Calculated properties

At the HSE06 on r²SCAN geometries level, an O atom (bonded to 2 Ga and 2 Zn; 3.04 Å from the defect) at an O vacancy holding one H (charge +1; as H on metal; the missing O was bonded to 2 Ga and 1 Zn; nearest metals Zn at 1.9 Å, Ga at 2.0 Å, Ga at 2.4 Å, Zn at 3.2 Å and Ga at 3.3 Å) in a-GaZnO (Ga:Zn = 1:2) (remark: such values missed their lab check; a learned potential made the glass; the sign means little, as η is near 1) shows a ¹⁷O quadrupolar coupling constant C_Q of -2.16 MHz.
According to HSE06 on r²SCAN geometries, an O atom (bonded to 2 In and 1 Ga; 3.97 Å from the defect) at an O vacancy (charge +2; the missing O was bonded to 1 In and 2 Ga; nearest metals Ga at 2.1 Å, In at 2.1 Å, Ga at 2.2 Å, Ga at 2.6 Å and Ga at 3.4 Å) in amorphous In-Ga oxide (In:Ga = 1:2) (remark: such values missed their lab check; a learned potential made the glass) has a ¹⁷O quadrupolar coupling constant C_Q of 5.61 MHz.
According to HSE06 on r²SCAN geometries, an O atom (bonded to 2 Ga and 1 Zn at 1.85 to 1.93 Å) in In-Ga-Zn oxide (amorphous, 1:3:2 metal atomic ratio) (defect-free, quenched sample 8) (remark: such values missed their lab check; a learned potential made the glass) has a ¹⁷O quadrupolar coupling constant C_Q of 5.03 MHz.
According to HSE06 on r²SCAN geometries, an O atom (bonded to 3 Ga; to 2 Ga without the defect; 3.50 Å from the defect) at an O vacancy holding one H (charge -1; as H on metal; the missing O was bonded to 3 Ga; nearest metals Ga at 1.4 Å, Ga at 1.9 Å, Ga at 2.0 Å, Ga at 3.2 Å and Ga at 3.5 Å) in a-InGaO (In:Ga = 1:5) (remark: such values missed their lab check; a learned potential made the glass; metals trap two of the electrons, and in HSE06 such forms are almost never as stable as charge +1) has a ¹⁷O quadrupolar coupling constant C_Q of 6.50 MHz.
According to HSE06 on r²SCAN geometries, an O atom (bonded to 3 In and 1 Ga; 2.59 Å from the defect) at an O vacancy (charge +2; the missing O was bonded to 1 In and 2 Ga; nearest metals Ga at 2.1 Å, In at 2.2 Å, Ga at 2.6 Å, Ga at 2.8 Å and In at 3.6 Å) in a-InGaO (In:Ga = 2:1) (remark: such values missed their lab check; a learned potential made the glass; includes a lasting rearrangement of the glass) has a ¹⁷O quadrupolar coupling constant C_Q of 3.61 MHz.
According to r2SCAN, an O atom (bonded to 2 Ga and 1 Zn; 3.72 Å from the defect) at an O vacancy (charge +2; the missing O was bonded to 1 Ga and 2 Zn; nearest metals Zn at 2.5 Å, Zn at 2.5 Å, Ga at 2.8 Å, Ga at 3.1 Å and Ga at 3.4 Å) in a-GaZnO (Ga:Zn = 1:1) (remark: such values missed their lab check; a learned potential made the glass; includes a lasting rearrangement of the glass) has a ¹⁷O quadrupolar coupling constant C_Q of 5.49 MHz and an asymmetry parameter of the nuclear quadrupole interaction of 0.45.
According to r2SCAN, an O atom (bonded to 4 Zn at 1.95 to 2.04 Å) in amorphous In-Ga-Zn oxide (In:Ga:Zn = 2:1:3) (defect-free, quenched sample 4) (remark: such values missed their lab check; a learned potential made the glass) has a ¹⁷O quadrupolar coupling constant C_Q of 2.81 MHz and an asymmetry parameter of the nuclear quadrupole interaction of 0.48.
According to LAK on r²SCAN geometries, an O atom (bonded to 2 In and 2 Ga; to 1 In and 2 Ga without the defect; 2.55 Å from the defect) at an O vacancy (charge 0; the missing O was bonded to 2 In and 2 Ga; nearest metals Ga at 1.7 Å, Ga at 1.8 Å, In at 2.0 Å, In at 2.4 Å and In at 3.5 Å) in In-Ga-Zn oxide (amorphous, 3:2:1 metal atomic ratio) (remark: such values missed their lab check; a learned potential made the glass; includes a lasting rearrangement of the glass) has a ¹⁷O quadrupolar coupling constant C_Q of -3.34 MHz.
At the r2SCAN level, an O atom (bonded to 4 Zn; 3.00 Å from the defect) at an O vacancy (charge 0; the missing O was bonded to 1 Ga and 2 Zn; nearest metals Ga at 1.5 Å, Zn at 1.5 Å, Zn at 2.2 Å, Zn at 3.2 Å and Zn at 3.6 Å) in a-GaZnO (Ga:Zn = 1:5) (remark: such values missed their lab check; a learned potential made the glass; the sign means little, as η is near 1) shows a ¹⁷O quadrupolar coupling constant C_Q of -0.90 MHz and an asymmetry parameter of the nuclear quadrupole interaction of 0.91.
At the r2SCAN level, an O atom (bonded to 1 In and 2 Zn; 3.13 Å from the defect) at interstitial H (charge -1; as H on metal; nearest metals Ga at 1.6 Å, Ga at 2.7 Å, Ga at 2.9 Å, Zn at 3.2 Å and Zn at 3.4 Å) in In-Ga-Zn oxide (amorphous, 1:2:1 metal atomic ratio) (remark: such values missed their lab check; a learned potential made the glass; usually not the lowest form at this charge) shows a ¹⁷O quadrupolar coupling constant C_Q of 5.43 MHz and an asymmetry parameter of the nuclear quadrupole interaction of 0.59.
At the HSE06 on r²SCAN geometries level, an O atom (bonded to 2 In and 1 Ga; 3.09 Å from the defect) at an O vacancy holding one H (charge -1; as H on metal; the missing O was bonded to 1 In, 1 Ga and 1 Zn; nearest metals Ga at 1.8 Å, Zn at 2.5 Å, In at 2.6 Å, Zn at 3.0 Å and In at 3.5 Å) in In-Ga-Zn oxide (amorphous, 4:2:3 metal atomic ratio) (remark: such values missed their lab check; a learned potential made the glass; it may ionize in a larger cell; metals trap two of the electrons, and in HSE06 such forms are almost never as stable as charge +1) shows a ¹⁷O quadrupolar coupling constant C_Q of 4.99 MHz.
At the HSE06 on r²SCAN geometries level, an O atom (bonded to 3 In and 1 Zn; 2.96 Å from the defect) at an O vacancy holding one H (charge +1; as H on metal; the missing O was bonded to 1 In and 2 Zn; nearest metals Zn at 1.8 Å, Zn at 1.9 Å, In at 2.0 Å, In at 3.2 Å and In at 3.7 Å) in a-InZnO (In:Zn = 5:1) (remark: such values missed their lab check; a learned potential made the glass) shows a ¹⁷O quadrupolar coupling constant C_Q of 1.91 MHz.
According to r2SCAN, an O atom (neighbours In at 2.06 Å (which has 6 O), In at 2.09 Å (6 O), In at 2.12 Å (6 O); 3.69 Å from the defect) at an O vacancy holding one H (charge -1; as H on metal; the missing O was bonded to 2 In and 2 Zn; nearest metals Zn at 2.1 Å, Zn at 2.2 Å, In at 2.5 Å, In at 2.5 Å and In at 3.2 Å) in a-InZnO (In:Zn = 2:1) (remark: such values missed their lab check; a learned potential made the glass; the structure isn't a minimum in HSE06; it may ionize in a larger cell; metals trap two of the electrons, and in HSE06 such forms are almost never as stable as charge +1; includes a lasting rearrangement of the glass) has a ¹⁷O quadrupolar coupling constant C_Q of 3.41 MHz and an asymmetry parameter of the nuclear quadrupole interaction of 0.84.
At the HSE06 on r²SCAN geometries level, an O atom (bonded to 4 Zn; 1.80 Å from the defect) at interstitial H (charge -1; as a hydroxyl; nearest metals Zn at 2.5 Å, Zn at 2.5 Å, Zn at 2.6 Å, Zn at 2.7 Å and In at 2.9 Å) in a-InZnO (In:Zn = 1:5) (remark: such values missed their lab check; a learned potential made the glass; it may ionize in a larger cell; metals trap two of the electrons, and in HSE06 such forms are almost never as stable as charge +1; includes a lasting rearrangement of the glass) shows a ¹⁷O quadrupolar coupling constant C_Q of -2.25 MHz.
At the HSE06 on r²SCAN geometries level, an O atom (bonded to 1 Ga and 3 Zn at 1.90 to 2.04 Å) in In-Ga-Zn oxide (amorphous, 5:1:6 metal atomic ratio) (defect-free, quenched sample 5) (remark: such values missed their lab check; a learned potential made the glass) shows a ¹⁷O quadrupolar coupling constant C_Q of -2.58 MHz.
According to r2SCAN, an O atom (bonded to 2 In and 2 Zn; 3.73 Å from the defect) at an O vacancy holding two H (charge +2; as one H on metal and a hydroxyl; the missing O was bonded to 2 In and 2 Zn; nearest metals In at 2.1 Å, Zn at 2.1 Å, Zn at 2.4 Å, In at 2.8 Å and Zn at 3.0 Å) in a-InZnO (In:Zn = 1:2) (remark: such values missed their lab check; a learned potential made the glass) has a ¹⁷O quadrupolar coupling constant C_Q of 2.52 MHz and an asymmetry parameter of the nuclear quadrupole interaction of 0.54.
According to r2SCAN, an O atom (bonded to 1 In and 3 Ga; 3.73 Å from the defect) at an O vacancy (charge +2; the missing O was bonded to 3 In and 1 Ga; nearest metals In at 2.4 Å, In at 2.5 Å, In at 2.5 Å, Ga at 2.5 Å and Ga at 3.2 Å) in In-Ga-Zn oxide (amorphous, 1:4:1 metal atomic ratio) (remark: such values missed their lab check; a learned potential made the glass; includes a lasting rearrangement of the glass) has a ¹⁷O quadrupolar coupling constant C_Q of 2.04 MHz and an asymmetry parameter of the nuclear quadrupole interaction of 0.61.
According to HSE06 on r²SCAN geometries, an O atom (bonded to 1 In and 2 Ga; 2.69 Å from the defect) at interstitial H (charge +1; as a hydroxyl; nearest metals Zn at 2.4 Å, Zn at 2.4 Å, In at 2.5 Å, In at 2.6 Å and Ga at 2.7 Å) in In-Ga-Zn oxide (amorphous, 2:1:2 metal atomic ratio) (remark: such values missed their lab check; a learned potential made the glass) has a ¹⁷O quadrupolar coupling constant C_Q of 4.97 MHz.
According to r2SCAN, an O atom (bonded to 1 In and 2 Ga at 1.83 to 2.02 Å) in a-InGaO (In:Ga = 1:1) (defect-free, quenched sample 7) (remark: such values missed their lab check; a learned potential made the glass) has a ¹⁷O quadrupolar coupling constant C_Q of 5.18 MHz and an asymmetry parameter of the nuclear quadrupole interaction of 0.29.
According to r2SCAN, an O atom (bonded to 2 Ga and 1 Zn at 1.85 to 1.99 Å) in a-GaZnO (Ga:Zn = 2:1) (defect-free, quenched sample 8) (remark: such values missed their lab check; a learned potential made the glass; the sign means little, as η is near 1) has a ¹⁷O quadrupolar coupling constant C_Q of -5.81 MHz and an asymmetry parameter of the nuclear quadrupole interaction of 0.98.
According to r2SCAN, an O atom (bonded to 2 In and 2 Zn; 2.68 Å from the defect) at an O vacancy holding one H (charge -1; as H on metal; the missing O was bonded to 3 In and 1 Zn; nearest metals In at 2.1 Å, Zn at 2.3 Å, In at 2.4 Å, In at 2.4 Å and In at 3.1 Å) in In-Ga-Zn oxide (amorphous, 1:3:6 metal atomic ratio) (remark: such values missed their lab check; a learned potential made the glass; it may ionize in a larger cell; metals trap two of the electrons, and in HSE06 such forms are almost never as stable as charge +1) has a ¹⁷O quadrupolar coupling constant C_Q of -1.93 MHz and an asymmetry parameter of the nuclear quadrupole interaction of 0.86.
At the LAK on r²SCAN geometries level, an O atom (neighbours In at 2.05 Å (which has 5 O), In at 2.07 Å (6 O), In at 2.13 Å (6 O); 3.35 Å from the defect) at an O vacancy holding one H (charge +1; as H on metal; the missing O was bonded to 2 In and 1 Ga; nearest metals Ga at 2.0 Å, In at 2.3 Å, In at 2.7 Å, Zn at 3.7 Å and Ga at 3.8 Å) in In-Ga-Zn oxide (amorphous, 10:1:1 metal atomic ratio) (remark: such values missed their lab check; a learned potential made the glass) shows a ¹⁷O quadrupolar coupling constant C_Q of 5.35 MHz and an asymmetry parameter of the nuclear quadrupole interaction of 0.47.
According to r2SCAN, an O atom (bonded to 3 In; 3.35 Å from the defect) at interstitial H (charge +1; as a hydroxyl; nearest metals In at 2.5 Å, In at 2.6 Å, Zn at 2.6 Å, In at 2.7 Å and Zn at 2.7 Å) in In-Ga-Zn oxide (amorphous, 5:1:3 metal atomic ratio) (remark: such values missed their lab check; a learned potential made the glass) has a ¹⁷O quadrupolar coupling constant C_Q of 4.54 MHz and an asymmetry parameter of the nuclear quadrupole interaction of 0.50.
According to LAK on r²SCAN geometries, an O atom (bonded to 4 Zn; 3.72 Å from the defect) at an O vacancy (charge +2; the missing O was bonded to 2 Ga and 1 Zn; nearest metals Zn at 2.6 Å, Ga at 2.9 Å, Ga at 3.0 Å, Zn at 3.1 Å and Zn at 3.2 Å) in In-Ga-Zn oxide (amorphous, 1:1:2 metal atomic ratio) (remark: such values missed their lab check; a learned potential made the glass; includes a lasting rearrangement of the glass) has a ¹⁷O quadrupolar coupling constant C_Q of -2.54 MHz.
At the r2SCAN level, an O atom (bonded to 1 In and 2 Ga; 3.37 Å from the defect) at interstitial H (charge +1; as a hydroxyl; nearest metals Zn at 2.3 Å, Zn at 2.6 Å, In at 2.7 Å, Ga at 2.7 Å and Zn at 2.7 Å) in a-InGaZnO4 (cooling rate 270 K/ps) (remark: such values missed their lab check; a learned potential made the glass) shows a ¹⁷O quadrupolar coupling constant C_Q of 3.94 MHz and an asymmetry parameter of the nuclear quadrupole interaction of 0.69.
At the LAK on r²SCAN geometries level, an O atom (bonded to 2 In and 1 Ga; 3.51 Å from the defect) at interstitial H (charge -1; as a hydroxyl; nearest metals Ga at 2.5 Å, In at 2.6 Å, In at 2.7 Å, In at 3.0 Å and In at 3.2 Å) in In-Ga-Zn oxide (amorphous, 2:3:1 metal atomic ratio) (remark: such values missed their lab check; a learned potential made the glass; it may ionize in a larger cell; metals trap two of the electrons, and in HSE06 such forms are almost never as stable as charge +1) shows a ¹⁷O quadrupolar coupling constant C_Q of 4.95 MHz.
According to HSE06 on r²SCAN geometries, an O atom (bonded to 1 In and 2 Ga at 1.81 to 2.17 Å) in amorphous In-Ga-Zn oxide (In:Ga:Zn = 3:1:1) (defect-free, quenched sample 7) (remark: such values missed their lab check; a learned potential made the glass) has a ¹⁷O quadrupolar coupling constant C_Q of 5.07 MHz.
According to LAK on r²SCAN geometries, an O atom (bonded to 3 Ga; 2.61 Å from the defect) at an O vacancy (charge +2; the missing O was bonded to 2 Ga and 1 Zn; nearest metals Ga at 2.1 Å, Ga at 2.5 Å, Zn at 2.6 Å, Ga at 2.9 Å and Ga at 3.3 Å) in amorphous Ga-Zn oxide (Ga:Zn = 5:1) (remark: such values missed their lab check; a learned potential made the glass; includes a lasting rearrangement of the glass) has a ¹⁷O quadrupolar coupling constant C_Q of -4.30 MHz.
At the r2SCAN level, an O atom (bonded to 4 In; 3.06 Å from the defect) at an O vacancy holding one H (charge -1; as H on metal; the missing O was bonded to 4 In; nearest metals In at 1.6 Å, In at 2.0 Å, In at 2.3 Å, In at 2.7 Å and In at 3.8 Å) in In-Ga-Zn oxide (amorphous, 4:1:1 metal atomic ratio) (remark: such values missed their lab check; a learned potential made the glass; it may ionize in a larger cell; metals trap two of the electrons, and in HSE06 such forms are almost never as stable as charge +1) shows a ¹⁷O quadrupolar coupling constant C_Q of 2.02 MHz and an asymmetry parameter of the nuclear quadrupole interaction of 0.86.